First-principles data

Compound  System  Theory  Remark  Stable charge q for EV ≤ EF ≤ EC of Si [e]
B on Si's site near the interface of SiO2 on Si(001) (model 3)  7.7 angstroms inside the silicon from interface 1  TASK  one site in one model; shallow levels aren't counted  -1